Relaxed structures from a DFT study of these cases:
- C on O's site with added H near the interface of amorphous Al2O3 on amorphous InGaZnO4
- C on O's site near the interface of amorphous Al2O3 on amorphous InGaZnO4

They can include metastable forms and reference structures, such as a clean host or a free molecule. Learned potentials proposed many of the starting structures, and made any amorphous part.

A periodic cell (Al52CGa20HIn20O157Zn20, charge +2, net moment 1 μB), relaxed in HSE06:
271
Lattice="11 0 0 0 11 0 0 0 25.6374" pbc="T T T"
O 7.569 9.477 0.219
O 0.253 9.912 0.235
Ga 8.3 3.753 0.294
In 2.591 3.953 0.492
O 5.682 7.2 0.621
Zn 6.923 0.242 0.668
Zn 3.548 0.54 0.672
Ga 5.688 5.32 1.05
In 9.395 9.079 1.033
O 8.987 5.319 1.071
In 10.95 6.137 1.14
In 3.577 7.522 1.066
O 1.389 7.713 1.124
O 5.847 3.242 1.163
O 3.837 5.396 1.311
O 3.077 2.205 1.648
O 9.081 2.672 1.601
Zn 10.985 2.896 1.601
O 3.318 9.841 1.639
O 0.402 0.968 1.727
Zn 1.442 9.64 1.82
O 0.915 4.474 2.179
O 5.81 0.305 2.346
O 9.611 7.543 2.506
O 8.774 10.588 2.464
Ga 5.769 2.13 2.55
O 6.373 5.592 2.844
Zn 8.419 5.807 2.901
Ga 10.342 0.314 3.05
O 4.287 7.707 3.072
Ga 2.83 2.022 3.436
Zn 8.823 2.88 3.488
O 0.36 9.732 3.472
In 4.231 9.892 3.517
O 1.005 6.716 3.708
O 7.122 2.111 3.813
O 4.578 2.707 3.879
Zn 4.954 4.717 3.918
Ga 10.69 7.984 3.936
Ga 1.307 4.878 3.959
In 7.344 10.932 4.087
O 9.304 4.56 4.242
Zn 2.828 7.132 4.195
O 2.908 0.401 4.26
In 5.995 7.353 4.287
O 1.64 3.017 4.372
O 5.998 9.412 4.441
O 10.083 1.458 4.47
O 3.181 5.208 4.57
O 7.86 6.909 5.022
Zn 1.544 10.171 5.001
O 2.92 8.837 5.078
Ga 5.732 2.459 5.447
O 6.152 4.271 5.506
O 8.642 10.074 5.525
Zn 0.099 2.946 5.64
O 10.564 8.134 5.73
O 6.598 0.944 5.923
O 0.81 4.892 5.877
In 8.267 5.019 5.935
O 5.048 6.872 6.139
In 2.754 4.035 6.323
In 9.743 0.524 6.438
O 4.165 2.387 6.592
In 8.611 8.22 6.56
Zn 0.259 6.545 6.682
O 0.769 10.728 6.701
Zn 2.743 0.926 6.944
In 3.704 8.21 6.91
O 9.751 2.576 7.051
O 1.512 2.526 7.161
Zn 5.689 5.381 7.247
O 4.207 10.355 7.185
O 9.367 6.307 7.362
O 1.681 7.67 7.504
In 6.386 10.773 7.55
O 7.426 4.412 7.768
Ga 0.784 9.236 7.843
O 7.061 8.817 7.868
O 3.985 4.55 7.994
O 8.428 0.414 8.128
In 8.075 2.536 8.483
Ga 4.395 2.603 8.524
O 6.071 1.795 8.662
O 10.128 9.065 8.682
In 0.25 3.023 8.761
O 3.287 1.115 9.006
Zn 8.549 5.508 9.003
O 4.09 8.315 8.993
Ga 3.835 10.24 9.017
O 1.93 9.824 9.221
O 5.881 6.063 9.314
O 9.438 3.786 9.611
In 6.147 8.08 9.581
O 10.931 1.205 9.734
Ga 4.303 5.226 9.742
O 5.565 10.274 9.889
In 9.383 10.895 9.924
O 1.631 4.017 9.966
Zn 1.66 0.497 10.141
Ga 10.025 7.938 10.195
Zn 2.361 8.032 10.193
O 4.382 3.417 10.282
O 8.416 7.002 10.28
Zn 6.173 1.165 10.532
O 0.593 7.08 10.541
O 8.094 1.472 10.596
O 3.384 6.374 10.839
Ga 2.758 3.094 11.181
O 9.748 9.417 11.341
In 9.321 2.811 11.614
In 1.087 5.366 11.626
O 2.17 1.451 11.701
O 2.946 9.373 11.659
Zn 4.697 10.108 11.828
Zn 7.893 6.301 12.087
O 5.673 8.347 12.118
O 5.247 0.93 12.182
O 0.041 3.625 12.263
H 6.076 3.713 12.328
Ga 4.401 6.934 12.285
O 2.704 4.31 12.535
O 8.347 4.494 12.45
O 5.809 5.705 12.554
O 10.091 1.143 12.886
C 5.663 4.422 13.047
Ga 0.947 1.266 13.064
O 8.262 7.888 13.236
Ga 9.796 9.036 13.157
Ga 2.24 9.097 13.334
O 3.223 7.368 13.543
O 0.501 8.29 13.475
Ga 6.124 1.197 13.707
O 0.421 5.634 13.657
Ga 6.633 8.551 13.8
O 7.606 2.227 13.914
O 1.529 10.762 13.936
Zn 3.921 4.165 13.974
Al 0.113 3.961 14.057
Al 7.931 4.014 14.077
O 6.447 10.353 14.26
O 1.084 2.521 14.359
Al 0.58 6.987 14.685
O 9.502 9.99 14.671
In 9.335 1.111 14.879
O 9.514 3.666 14.875
O 7.505 5.516 15.011
O 3.104 9.233 15.103
O 5.761 7.63 15.229
O 5.367 1.41 15.435
O 4.104 5.738 15.437
Al 3.583 7.515 15.372
O 3.177 3.444 15.732
O 10.173 7.27 15.673
Al 1.971 10.459 15.672
Al 5.839 5.738 15.761
O 1.925 6.769 15.757
Al 6.273 10.953 15.963
Al 1.399 2.501 16.119
O 0.731 4.258 16.094
Al 8.612 6.522 16.098
Al 9.829 9.012 16.14
Al 2.434 5.086 16.163
O 2.321 1.029 16.322
O 7.934 0.341 16.358
Al 4.655 2.727 16.44
O 8.165 8.279 16.389
O 0.491 9.694 16.396
O 10.592 1.876 16.527
O 5.829 4.072 16.599
Al 9.862 3.572 16.721
O 5.519 9.704 16.867
Al 6.505 8.191 16.97
O 8.969 5.143 17.175
O 8.122 2.833 17.291
O 6.695 6.354 17.32
O 3.932 7.656 17.32
Al 7.303 4.358 17.577
O 2.744 10.177 17.701
Al 7.953 1.208 17.891
O 2.543 5.205 17.908
Al 4.169 9.284 17.905
O 4.319 1.989 17.965
O 1.588 2.601 18.07
Al 1.004 9.599 18.1
Al 2.662 1.059 18.175
Al 2.731 6.875 18.396
O 10.365 3.527 18.526
O 10.189 9.111 18.541
O 6.482 0.537 18.615
O 1.384 7.965 18.59
Al 10.93 1.8 18.683
Al 1.173 4.309 18.699
O 6.72 8.444 18.742
O 0.899 0.222 18.847
O 9.365 0.853 18.846
O 0.141 5.759 18.904
Al 9.478 5.059 19.224
Al 7.217 6.752 19.181
O 7.461 4.762 19.3
O 8.957 6.835 19.311
Al 10.705 7.448 19.284
Al 5.135 1.509 19.5
O 4.554 9.334 19.663
Al 9.498 10.302 19.675
Al 6.38 9.933 19.82
O 3.38 0.875 19.889
O 3.473 6.738 19.987
O 1.891 4.255 20.383
O 5.955 6.373 20.372
O 0.491 1.927 20.462
O 6.015 2.8 20.461
O 8.002 10.154 20.497
Al 0.979 0.205 20.744
Al 6.153 4.614 20.81
Al 4.861 7.753 20.781
O 5.604 0.347 20.879
O 9.772 4.719 20.947
O 2.067 9.769 20.857
O 0.109 7.484 21.01
Al 3.76 10.456 20.969
Al 2.962 5.481 21.106
O 10.454 10.371 21.099
Al 1.312 3.008 21.51
O 6.218 8.78 21.462
O 4.386 4.559 21.653
Al 6.621 1.661 21.83
Al 0.061 5.792 21.822
Al 1.661 8.184 21.785
O 3.618 8.279 22.015
Al 7.604 9.623 22.142
O 1.827 6.301 22.175
O 8.277 2.35 22.254
O 7.195 4.855 22.307
Al 8.883 4.207 22.402
O 1 0.478 22.548
O 2.694 2.457 22.525
O 0.436 3.994 22.642
O 3.877 10.952 22.757
Al 4.153 3.356 22.928
Al 10.61 10.245 22.888
O 7.006 0.111 23.007
O 9.067 9.082 22.994
O 5.613 2.38 23.131
O 9.784 5.943 23.089
Al 2.471 0.851 23.319
O 0.769 8.866 23.281
O 5.039 6.476 23.565
Al 4.15 7.939 23.64
Al 6.581 5.774 23.703
Al 5.362 10.858 23.733
Al 9.283 7.466 23.761
Al 8.709 1.731 23.871
O 9.996 0.535 24.186
O 9.322 3.546 24.206
O 7.584 7.175 24.186
O 5.367 9.151 24.24
Al 0.106 3.932 24.334
O 4.072 3.482 24.689
O 2.837 8.069 24.776
O 2.144 0.517 24.972
Al 5.722 2.651 25.021
Al 1.043 8.399 25.012
O 6.693 4.627 25.094
O 5.201 0.819 25.232
O 7.505 1.968 25.175
O 1.01 5.13 25.224
O 10.272 7.662 25.224
Al 6.555 8.231 25.18
O 0.59 2.567 25.329
Al 0.437 0.742 25.492

A periodic cell (Al52CGa20HIn20O157Zn20, charge +1), relaxed in HSE06:
271
Lattice="11 0 0 0 11 0 0 0 25.6374" pbc="T T T"
Ga 8.265 3.712 0.285
O 7.579 9.44 0.277
O 0.232 9.895 0.283
In 2.567 3.912 0.496
Zn 6.832 0.196 0.56
Zn 3.554 0.477 0.64
O 5.682 7.191 0.669
Ga 5.668 5.285 1.026
O 8.984 5.292 1.014
In 10.948 6.107 1.066
In 3.538 7.49 1.098
O 1.368 7.685 1.113
In 9.4 9.034 1.132
O 5.845 3.16 1.179
O 3.826 5.361 1.323
O 3.046 2.157 1.596
O 8.993 2.65 1.614
O 3.321 9.743 1.554
Zn 10.909 2.851 1.662
O 0.346 0.927 1.763
Zn 1.46 9.609 1.855
O 5.644 0.212 2.156
O 0.851 4.461 2.18
Ga 5.769 1.984 2.536
O 9.762 7.435 2.529
O 6.405 5.499 2.8
O 8.849 10.354 2.759
Zn 8.527 5.681 2.87
O 4.345 7.732 3.087
Ga 10.418 0.217 3.172
Ga 2.83 1.93 3.383
In 4.377 9.882 3.381
Zn 8.724 2.739 3.514
O 0.515 9.677 3.579
O 1.288 6.726 3.766
O 7.06 1.83 3.87
O 4.582 2.578 3.861
Zn 4.97 4.598 3.883
Ga 1.352 4.856 3.927
Ga 10.888 7.885 3.944
In 6.183 7.307 4.004
O 2.969 0.269 4.1
O 9.169 4.442 4.25
O 1.649 2.928 4.314
O 9.989 1.455 4.419
Zn 3.084 7.074 4.529
In 7.636 10.875 4.54
O 3.217 5.086 4.574
O 6.079 9.393 4.594
O 7.981 6.949 4.934
Zn 1.769 10.075 5.103
O 3.224 8.826 5.317
O 6.173 4.074 5.42
Ga 5.697 2.266 5.457
Zn 10.973 2.692 5.569
O 10.7 7.963 5.734
O 0.681 4.729 5.769
O 5.203 6.733 5.815
In 8.177 5.046 5.914
O 8.946 10.157 5.98
O 6.609 0.862 6.184
In 2.618 3.837 6.212
O 4.111 2.307 6.592
In 8.756 8.18 6.583
In 4.886 8.627 6.562
Zn 0.224 6.34 6.718
Zn 5.486 5.187 6.947
O 1.145 10.498 6.904
O 1.337 2.386 7.07
O 9.64 2.337 7.202
Zn 2.703 0.844 7.283
In 10.045 0.159 7.429
O 9.289 6.24 7.359
O 6.866 8.756 7.631
O 4.311 10.441 7.621
O 1.701 7.155 7.734
O 7.237 4.502 7.753
O 3.823 4.649 7.844
Ga 1.153 8.88 7.942
In 6.41 10.89 8.016
Ga 4.326 2.849 8.445
O 10.357 9.035 8.448
In 7.974 2.61 8.498
O 4.423 7.846 8.629
O 8.328 0.306 8.724
O 5.963 1.93 8.712
In 0.116 3.003 8.687
Zn 3.066 6.323 8.88
O 3.011 1.664 9.147
Zn 8.388 5.59 9.055
Ga 3.933 9.557 9.255
O 10.865 0.979 9.388
O 2.13 9.633 9.384
O 9.352 3.898 9.608
In 6.374 7.903 9.58
O 1.45 4.084 9.83
Zn 1.626 0.357 9.992
O 8.423 7.42 10.036
Ga 10.108 8.173 10.09
O 5.574 9.914 10.087
O 6.474 5.86 10.192
O 4.434 3.431 10.299
O 0.356 6.982 10.528
In 9.272 0.382 10.664
Zn 5.829 1.855 10.653
O 7.816 1.907 10.712
Ga 2.642 2.93 10.725
O 3.691 6.203 10.788
Ga 5.16 4.953 11.153
O 9.926 9.568 11.356
O 1.851 1.45 11.53
In 0.721 5.299 11.508
In 8.915 3.267 11.726
Zn 7.759 6.676 11.823
O 3.421 9.304 11.909
Ga 4.072 7.544 11.972
O 5.115 1.201 12.218
O 5.898 7.859 12.159
Zn 5.111 10.323 12.222
O 10.783 3.652 12.342
O 2.423 4.05 12.326
O 8.441 5.072 12.513
O 9.932 1.119 12.667
Ga 0.784 1.283 12.994
H 2.027 3.444 12.985
C 5.266 4.312 13.025
O 8.352 8.032 13.192
Ga 9.844 9.129 13.173
Ga 2.214 9.178 13.329
Ga 5.661 2.433 13.469
O 3.227 7.169 13.536
O 0.532 8.335 13.496
Zn 3.578 5.139 13.604
O 7.586 2.635 13.671
O 0.575 5.649 13.667
Ga 6.676 8.414 13.824
O 6.167 5.005 13.884
O 1.5 10.83 13.871
O 6.188 10.181 13.953
Al 0.023 4.058 14.148
Al 7.912 4.468 14.088
O 1.055 2.599 14.236
O 9.533 10.17 14.647
In 9.095 1.327 14.741
Al 0.578 7.025 14.713
O 9.43 3.78 14.891
O 3.066 9.243 15.028
O 5.255 1.64 15.181
O 7.745 5.817 15.225
O 5.747 7.646 15.269
Al 3.593 7.546 15.412
Al 6.067 0.064 15.502
O 4.077 5.789 15.526
Al 5.895 5.752 15.562
Al 1.958 10.514 15.639
O 10.207 7.395 15.739
O 3.043 3.508 15.798
O 1.918 6.83 15.793
O 0.653 4.323 16.045
O 7.672 0.542 16.105
Al 1.388 2.58 16.058
Al 9.844 9.155 16.099
Al 2.423 5.129 16.198
O 2.281 1.087 16.255
Al 4.596 2.864 16.349
O 10.538 1.95 16.407
Al 8.681 6.701 16.379
O 8.193 8.476 16.448
O 0.506 9.769 16.378
O 5.836 4.166 16.561
Al 9.816 3.621 16.735
O 5.501 9.867 16.708
Al 6.495 8.316 16.925
O 8.091 2.918 17.287
O 9.022 5.204 17.306
O 3.929 7.773 17.317
O 6.769 6.472 17.378
Al 7.279 4.477 17.567
O 2.747 10.254 17.645
Al 7.855 1.242 17.738
O 4.334 2.039 17.869
O 2.485 5.276 17.939
Al 4.217 9.416 17.85
O 1.546 2.639 18.033
Al 2.662 1.143 18.102
Al 1.008 9.65 18.081
Al 2.735 6.954 18.38
O 10.359 3.552 18.533
O 10.203 9.163 18.535
O 6.477 0.593 18.636
Al 10.898 1.826 18.644
O 1.381 8.024 18.593
O 9.314 0.846 18.672
Al 1.137 4.343 18.723
O 6.64 8.57 18.71
O 0.88 0.261 18.829
O 0.122 5.807 18.966
Al 9.44 5.118 19.213
Al 7.177 6.862 19.163
O 7.424 4.83 19.316
O 8.93 6.932 19.29
Al 10.7 7.513 19.293
Al 5.131 1.599 19.438
O 4.514 9.432 19.643
Al 9.467 10.359 19.622
O 3.37 0.977 19.821
Al 6.352 10.043 19.802
O 3.464 6.785 19.971
O 0.446 1.957 20.436
O 5.985 2.875 20.436
O 1.882 4.26 20.388
O 5.95 6.468 20.392
O 7.983 10.202 20.474
Al 0.941 0.24 20.72
Al 6.157 4.689 20.789
Al 4.824 7.833 20.761
O 5.564 0.437 20.868
O 9.733 4.777 20.936
O 2.065 9.83 20.855
Al 3.739 10.579 20.908
O 0.086 7.558 21.023
Al 2.941 5.518 21.081
O 10.411 10.421 21.071
Al 1.278 3.017 21.505
O 6.165 8.874 21.458
O 4.368 4.619 21.652
Al 6.589 1.733 21.796
Al 0.022 5.841 21.798
Al 1.657 8.224 21.79
O 3.584 8.247 22.034
O 1.783 6.31 22.148
Al 7.596 9.659 22.111
O 8.262 2.369 22.226
O 7.188 4.879 22.307
Al 8.883 4.222 22.397
O 0.966 0.525 22.524
O 2.671 2.485 22.529
O 0.355 3.964 22.632
O 3.841 10.969 22.718
Al 4.131 3.401 22.918
Al 10.586 10.271 22.865
O 6.996 0.139 22.986
O 9.041 9.091 22.971
O 5.602 2.442 23.107
O 9.769 5.968 23.088
Al 2.439 0.866 23.312
O 0.76 8.912 23.287
O 5.029 6.466 23.641
Al 6.573 5.766 23.715
Al 4.13 7.922 23.656
Al 5.338 10.835 23.66
Al 8.671 1.709 23.838
Al 9.259 7.486 23.762
O 9.968 0.522 24.176
O 9.284 3.534 24.204
O 7.57 7.169 24.205
O 5.362 9.147 24.243
Al 0.076 3.881 24.334
O 4.052 3.488 24.686
O 2.811 8.046 24.777
O 2.104 0.502 24.96
Al 5.691 2.635 25.003
Al 1.028 8.417 25.018
O 5.155 0.812 25.136
O 7.472 1.935 25.145
O 6.66 4.599 25.101
O 1.017 5.079 25.191
O 10.254 7.673 25.22
Al 6.539 8.217 25.202
O 0.524 2.538 25.371
Al 0.406 0.717 25.525

A periodic cell (Al52CGa20HIn20O157Zn20, charge +1), relaxed in HSE06:
271
Lattice="11 0 0 0 11 0 0 0 25.6374" pbc="T T T"
Ga 8.268 3.712 0.288
O 7.583 9.443 0.274
O 0.236 9.897 0.279
In 2.569 3.911 0.497
Zn 6.839 0.199 0.56
Zn 3.564 0.477 0.641
O 5.687 7.191 0.674
Ga 5.67 5.285 1.033
O 8.985 5.291 1.02
In 10.95 6.108 1.069
In 3.54 7.488 1.098
O 1.37 7.687 1.113
In 9.403 9.035 1.129
O 5.853 3.161 1.183
O 3.828 5.361 1.32
O 3.055 2.156 1.597
O 8.996 2.646 1.615
O 3.329 9.741 1.551
Zn 10.911 2.849 1.664
O 0.351 0.926 1.762
Zn 1.467 9.613 1.85
O 5.648 0.214 2.152
O 0.856 4.457 2.178
Ga 5.775 1.984 2.54
O 9.764 7.435 2.526
O 6.402 5.497 2.81
O 8.851 10.353 2.756
Zn 8.524 5.684 2.876
O 4.339 7.727 3.092
Ga 10.42 0.214 3.17
Ga 2.838 1.923 3.382
In 4.384 9.878 3.379
Zn 8.727 2.732 3.515
O 0.519 9.676 3.572
O 1.29 6.718 3.763
O 7.063 1.823 3.879
O 4.588 2.573 3.866
Zn 4.978 4.591 3.898
Ga 1.36 4.848 3.924
Ga 10.893 7.885 3.938
In 6.175 7.306 4.02
O 2.974 0.261 4.097
O 9.164 4.437 4.249
O 1.656 2.92 4.311
O 9.995 1.452 4.417
Zn 3.082 7.07 4.533
In 7.632 10.865 4.542
O 3.222 5.08 4.577
O 6.08 9.388 4.586
O 7.979 6.941 4.933
Zn 1.769 10.072 5.101
O 3.22 8.82 5.329
O 6.175 4.06 5.443
Ga 5.697 2.249 5.465
Zn 10.977 2.687 5.566
O 10.705 7.965 5.726
O 0.687 4.716 5.762
O 5.197 6.729 5.832
In 8.175 5.038 5.914
O 8.945 10.151 5.977
O 6.594 0.836 6.191
In 2.624 3.823 6.21
O 4.108 2.287 6.594
In 8.76 8.175 6.58
In 4.856 8.611 6.6
Zn 0.235 6.334 6.696
O 1.135 10.491 6.898
Zn 5.489 5.184 6.964
O 1.341 2.374 7.068
O 9.638 2.335 7.194
Zn 2.704 0.816 7.293
O 9.309 6.23 7.335
In 10.038 0.157 7.425
O 6.856 8.731 7.629
O 1.705 7.144 7.718
O 4.295 10.412 7.67
O 7.243 4.524 7.778
O 3.824 4.635 7.85
Ga 1.143 8.866 7.928
In 6.395 10.871 8.036
Ga 4.328 2.835 8.442
O 10.341 9.017 8.429
In 7.976 2.61 8.494
O 8.319 0.307 8.722
O 5.968 1.929 8.711
In 0.13 3.002 8.679
O 4.401 7.818 8.674
Zn 3.043 6.302 8.893
Zn 8.449 5.59 9.034
O 3.01 1.647 9.146
Ga 3.918 9.527 9.333
O 10.857 0.978 9.38
O 2.106 9.617 9.371
O 9.376 3.897 9.584
In 6.37 7.873 9.574
O 1.475 4.079 9.825
Zn 1.602 0.327 9.989
O 8.419 7.369 10.017
Ga 10.097 8.157 10.074
O 5.615 9.889 10.075
O 4.433 3.409 10.304
O 6.407 5.863 10.267
O 0.363 6.982 10.498
In 9.261 0.384 10.658
Zn 5.848 1.882 10.658
O 7.837 1.941 10.714
Ga 2.642 2.887 10.697
O 3.59 6.159 10.846
Ga 5.084 4.938 11.195
O 9.884 9.554 11.33
O 1.843 1.422 11.52
In 0.863 5.356 11.519
In 8.987 3.29 11.693
Zn 7.708 6.637 11.816
O 3.445 9.315 11.82
Ga 4.032 7.509 12.009
O 5.194 1.146 12.217
O 5.856 7.847 12.195
Zn 5.158 10.266 12.195
O 10.833 3.72 12.323
O 2.444 3.968 12.336
O 8.443 5.056 12.508
O 9.947 1.139 12.639
H 1.867 3.381 12.86
Ga 0.791 1.246 12.993
C 5.324 4.221 13.013
Ga 9.833 9.095 13.141
O 8.338 8.002 13.172
Ga 2.276 9.165 13.333
Ga 5.776 2.355 13.464
O 0.527 8.363 13.476
O 3.123 7.367 13.555
O 7.658 2.61 13.72
O 0.664 5.66 13.673
Ga 6.676 8.399 13.834
Zn 3.611 4.442 13.895
O 6.178 4.977 13.864
O 1.527 10.82 13.871
O 6.218 10.17 13.967
Al 0.037 4.09 14.13
Al 7.932 4.471 14.089
O 1.028 2.589 14.224
O 9.525 10.163 14.605
In 9.113 1.301 14.733
Al 0.618 7.06 14.686
O 9.459 3.865 14.896
O 3.105 9.306 15.085
O 5.292 1.624 15.196
O 7.72 5.822 15.226
O 5.743 7.639 15.278
O 4.043 5.795 15.438
Al 3.578 7.57 15.383
Al 6.094 0.04 15.519
Al 5.869 5.757 15.517
Al 1.96 10.528 15.645
O 3.079 3.528 15.703
O 10.211 7.401 15.689
O 1.907 6.879 15.838
Al 1.344 2.573 16.047
O 0.695 4.329 16.036
O 7.699 0.528 16.121
Al 9.843 9.156 16.053
Al 2.399 5.17 16.184
O 2.279 1.112 16.251
Al 4.625 2.851 16.349
Al 8.696 6.704 16.348
O 10.515 1.969 16.371
O 8.201 8.472 16.439
O 0.487 9.796 16.38
O 5.813 4.192 16.552
Al 9.789 3.634 16.728
O 5.518 9.86 16.727
Al 6.5 8.302 16.941
O 8.071 2.947 17.269
O 9.031 5.228 17.305
O 3.942 7.766 17.311
O 6.776 6.474 17.401
Al 7.268 4.524 17.557
Al 7.859 1.266 17.738
O 2.738 10.273 17.654
Al 4.203 9.417 17.833
O 4.319 2.064 17.87
O 2.504 5.271 17.923
O 1.54 2.651 18.019
Al 2.653 1.151 18.106
Al 0.994 9.661 18.085
Al 2.736 6.959 18.366
O 10.355 3.561 18.521
O 6.475 0.619 18.63
O 1.386 8.035 18.592
O 10.212 9.173 18.567
O 9.316 0.873 18.681
Al 10.897 1.845 18.678
Al 1.144 4.356 18.713
O 6.666 8.577 18.721
O 0.877 0.279 18.834
O 0.131 5.816 18.958
Al 9.444 5.127 19.216
Al 7.193 6.873 19.178
O 7.435 4.834 19.318
O 8.943 6.936 19.32
Al 10.707 7.522 19.304
Al 5.129 1.612 19.439
O 4.518 9.439 19.629
Al 9.467 10.378 19.63
O 3.369 0.99 19.82
Al 6.354 10.054 19.794
O 3.467 6.791 19.96
O 0.454 1.971 20.447
O 5.986 2.883 20.437
O 1.892 4.267 20.378
O 5.955 6.475 20.395
O 7.981 10.229 20.477
Al 0.946 0.248 20.729
Al 4.827 7.841 20.75
Al 6.162 4.696 20.788
O 5.561 0.445 20.862
O 9.75 4.772 20.936
O 2.07 9.838 20.855
Al 3.745 10.587 20.902
O 0.099 7.558 21.03
Al 2.949 5.527 21.077
O 10.411 10.44 21.079
Al 1.294 3.032 21.508
O 6.166 8.884 21.452
O 4.373 4.626 21.652
Al 6.591 1.737 21.796
Al 0.033 5.841 21.806
Al 1.665 8.228 21.792
O 3.591 8.249 22.03
Al 7.597 9.668 22.107
O 8.265 2.374 22.225
O 1.796 6.312 22.151
O 7.193 4.886 22.307
Al 8.886 4.229 22.395
O 0.974 0.53 22.53
O 2.682 2.49 22.527
O 0.377 3.979 22.637
O 3.847 10.972 22.716
Al 4.138 3.411 22.92
Al 10.59 10.276 22.87
O 6.994 0.144 22.983
O 9.042 9.095 22.967
O 5.609 2.453 23.107
O 9.77 5.972 23.085
Al 2.449 0.872 23.314
O 0.765 8.917 23.287
O 5.031 6.465 23.647
Al 6.576 5.767 23.718
Al 4.133 7.921 23.654
Al 5.341 10.833 23.661
Al 8.678 1.716 23.837
Al 9.259 7.49 23.76
O 9.972 0.527 24.177
O 9.291 3.538 24.201
O 7.573 7.171 24.207
O 5.364 9.146 24.242
Al 0.082 3.885 24.336
O 4.056 3.49 24.689
O 2.814 8.046 24.775
O 2.113 0.506 24.962
Al 5.696 2.639 25.004
Al 1.031 8.417 25.018
O 5.161 0.815 25.134
O 7.478 1.939 25.143
O 6.664 4.6 25.104
O 1.02 5.083 25.195
O 10.256 7.675 25.218
Al 6.541 8.217 25.204
O 0.531 2.54 25.371
Al 0.413 0.719 25.525
